Calculated properties

* stannite Cu₂CdSnTe₄, +3% uniaxial strain along [100]: SOGGA energy relative to the unstrained cell 2.746 meV/atom, uniaxial stress, positive in tension 1.051 GPa
* W3Au (Pm-3n), -0.8% uniaxial strain along [111]: AM05 energy relative to the unstrained cell 0.352 meV/atom, uniaxial stress, positive in tension -0.963 GPa
* rhombohedral CdZn₃O₄ (cadmium zinc oxide) (R3̄m), -1% biaxial strain in the (0001) plane: SevenNet-0+D3(BJ) (machine-learned potential) energy relative to the unstrained cell 1.733 meV/atom, mean in-plane stress, positive in tension -2.582 GPa
* triclinic Ti₂VTe₄ (titanium vanadium telluride) (P1̄), +1.6% biaxial strain in the (001) plane: r2SCAN (remark: doubtful) energy relative to the unstrained cell 3.609 meV/atom, mean in-plane stress, positive in tension 1.428 GPa
* monoclinic Li₂PbSnS₂Se₂ (P2), +1.5% biaxial strain in the (001) plane, other dimensions held: PBEsol energy relative to the unstrained cell 2.082 meV/atom, mean in-plane stress, positive in tension 1.071 GPa
* cubic CaInF₆ (calcium indium fluoride) (Fm3̄m), +3% biaxial strain in the (001) plane, other dimensions held: r2SCAN (remark: doubtful) energy relative to the unstrained cell 12.79 meV/atom
* orthorhombic Sr₄AuZn₃ intermetallic (Pmm2), -3% biaxial strain in the (001) plane, other dimensions held: PET-MAD-S 1.6 (machine-learned potential) energy relative to the unstrained cell 11.91 meV/atom, mean in-plane stress, positive in tension -2.213 GPa
* RaPtCl6 (R-3m), +0.75% biaxial strain in the (0001) plane: PET-MAD-S 1.6 (machine-learned potential) energy relative to the unstrained cell 0.268 meV/atom, mean in-plane stress, positive in tension 0.208 GPa
* NiSi (Pmmn), +1.2% shear strain between [100] and [001]: PET-OMat-S (machine-learned potential) energy relative to the unstrained cell 0.679 meV/atom, shear stress 1.583 GPa
* tetragonal Ni₃In₄Sn intermetallic (P4mm), +2.25% uniaxial strain along [110], other dimensions held: r2SCAN energy relative to the unstrained cell 3.337 meV/atom, uniaxial stress, positive in tension 2.596 GPa
* Fe2Si (P-3m1), +1.6% uniaxial strain along [0001], other dimensions held: LDA energy relative to the unstrained cell 3.877 meV/atom, uniaxial stress, positive in tension 7.308 GPa
* monoclinic In₃GaAl₄SbAs₇ (Pm), +3.6% biaxial strain in the (100) plane, other dimensions held: r2SCAN energy relative to the unstrained cell 28.66 meV/atom, mean in-plane stress, positive in tension 4.629 GPa
* rhombohedral Ga₅Al₂P₄Sb₃ (R3m), +2.4% biaxial strain in the (10-10) plane, other dimensions held: PBEsol energy relative to the unstrained cell 12.52 meV/atom, mean in-plane stress, positive in tension 3.417 GPa
* hexagonal LiNbO₂ (lithium niobium oxide) (P6₃/mmc), +1.5% uniaxial strain along [1-100]: PET-OMAD-S (machine-learned potential) energy relative to the unstrained cell 2.626 meV/atom, uniaxial stress, positive in tension 5.827 GPa
* tetragonal SrMg₆Al₂ intermetallic (P4/mmm), +1.5% biaxial strain in the (001) plane, other dimensions held: rSCAN energy relative to the unstrained cell 2.996 meV/atom, mean in-plane stress, positive in tension 1.258 GPa
* orthorhombic Na₂H₁₁PO₈ (Pmn2₁), -1.5% uniaxial strain along [100]: r2SCAN+D3(BJ)-ATM energy relative to the unstrained cell 0.286 meV/atom, uniaxial stress, positive in tension -0.659 GPa